Q: What does r2SCAN give for trigonal BaAs2O6 (P-31m)?
A: The incompressibility is 120 GPa.